DFT results

marcasite-type RuP2 (Pnnm), (100) surface, 10.2 Å film
functional: GGA-PBEsol
avg. NN distance r_NN: 2.250 Å
film thickness measured between the outermost atomic centers: 9.250 Å
separation of the closest pair of atoms: 2.211 Å

3R graphite (carbon), 2D sheet, 3 monolayers
functional: rVV10
avg. NN distance r_NN: 1.426 Å
height difference Δz between the highest and lowest atoms: 6.808 Å
average layer spacing d_avg: 3.404 Å

hcp Re (P63/mmc), (11-20) surface, 9.6 Å film
functional: GGA-PBEsol
avg. NN distance r_NN: 2.568 Å
film thickness measured between the outermost atomic centers: 7.946 Å
separation of the closest pair of atoms: 2.526 Å

orthorhombic InN₃Sc₂ (Immm), (001) face, t_film = 9.7 Å
functional: GGA-PBE
avg. NN distance r_NN: 2.151 Å
film thickness measured between the outermost atomic centers: 8.147 Å
separation of the closest pair of atoms: 2.118 Å

Au₂Ti, (001)-oriented film, thickness ~13 Å, Ag replacing the outermost Au atoms
functional: GGA-PBEsol
avg. NN distance r_NN: 2.792 Å
height difference Δz between the highest and lowest atoms: 11.52 Å
nearest-neighbour separation between a substitutional atom and the host film: 2.861 Å

tetragonal zirconium titanate (I4̄m2), (100) face, t_film = 3.9 Å
functional: GGA-PBEsol
avg. NN distance r_NN: 1.898 Å
film thickness measured between the outermost atomic centers: 3.218 Å
separation of the closest pair of atoms: 1.785 Å

monoclinic CN₄Si₂ (P2₁/m), (010) face, t_film = 6.9 Å
functional: GGA-PBEsol
avg. NN distance r_NN: 1.528 Å
film thickness measured between the outermost atomic centers: 5.906 Å
separation of the closest pair of atoms: 1.278 Å

orthorhombic HfN₃Ti₂ (Immm), (001) face, t_film = 9.2 Å
functional: GGA-PBEsol
avg. NN distance r_NN: 2.084 Å
film thickness measured between the outermost atomic centers: 7.605 Å
separation of the closest pair of atoms: 2.016 Å

HfZrN2 (P-6m2), (11-20) surface, 7.9 Å film
functional: GGA-PBEsol
avg. NN distance r_NN: 2.155 Å
film thickness measured between the outermost atomic centers: 6.274 Å
separation of the closest pair of atoms: 2.065 Å

rhombohedral Hf₃N₄Zr (R3̄m), (112̄0) face, t_film = 4.8 Å
functional: GGA-PBE
avg. NN distance r_NN: 2.197 Å
film thickness measured between the outermost atomic centers: 3.095 Å
separation of the closest pair of atoms: 2.162 Å

chalcopyrite zinc germanium diphosphide, (110) face, t_film = 5.8 Å
functional: GGA-PBE
avg. NN distance r_NN: 2.316 Å
film thickness measured between the outermost atomic centers: 4.495 Å
separation of the closest pair of atoms: 2.238 Å

rhombohedral CHfNTi (R3m), (112̄0) face, t_film = 6.3 Å
functional: GGA-PBE
avg. NN distance r_NN: 2.039 Å
film thickness measured between the outermost atomic centers: 4.735 Å
separation of the closest pair of atoms: 1.981 Å

W3S5Te (Cm), sheet, 1 layer
functional: PBE+D3(BJ)
avg. NN distance r_NN: 2.441 Å
height difference Δz between the highest and lowest atoms: 3.587 Å
a-axis length: 3.218 Å
lattice constant b: 16.61 Å

monoclinic La₂O₆S (C2/c), (001) face, t_film = 7.9 Å
functional: GGA-PBEsol
avg. NN distance r_NN: 1.830 Å
film thickness measured between the outermost atomic centers: 6.470 Å
separation of the closest pair of atoms: 1.475 Å

orthorhombic Si₄TaTi (Amm2), (010) face, t_film = 5.3 Å
functional: GGA-PBEsol
avg. NN distance r_NN: 2.485 Å
film thickness measured between the outermost atomic centers: 3.820 Å
separation of the closest pair of atoms: 2.387 Å

trigonal MgO₂Zn (P3m1), (112̄0) face, t_film = 9.8 Å
functional: GGA-PBEsol
avg. NN distance r_NN: 1.929 Å
film thickness measured between the outermost atomic centers: 8.236 Å
separation of the closest pair of atoms: 1.870 Å